{"formula": "Cs2PbClI3", "sg": "Immm", "xc": "GGA-PBEsol", "formation energy from the elements [eV/atom]": -1.42}
{"formula": "ZnHg2SSe2", "sg": "P3m1", "xc": "HSE", "remark": "doubtful: it includes the strain energy of another functional's geometry", "formation energy from the elements [eV/atom]": -0.19}
{"formula": "Ti2Br5F", "sg": "Amm2", "xc": "DFT-LDA", "formation energy from the elements [eV/atom]": -1.91}
{"formula": "AgInMnTe2", "sg": "I-4m2", "xc": "DFT-LDA", "remark": "doubtful: it includes the strain energy of another functional's geometry", "formation energy from the elements [eV/atom]": 0.07}
{"formula": "Hf3Al5", "sg": "Pmmm", "xc": "GGA-PBEsol", "formation energy from the elements [eV/atom]": -0.40}
{"formula": "monoclinic Ga2O3", "xc": "DFT-LDA", "formation energy from the elements [eV/atom]": -2.13, "experimental value": "formation enthalpy = -1080 kJ/mol (298 K)"}
{"formula": "SrYMg4Pt2", "sg": "Amm2", "xc": "MACE-MPA-0 (machine-learned potential)", "formation energy from the elements [eV/atom]": -0.65}
{"formula": "Li2Lu2Pd2SnSi", "sg": "R3m", "xc": "GGA-PBEsol", "formation energy from the elements [eV/atom]": -0.76}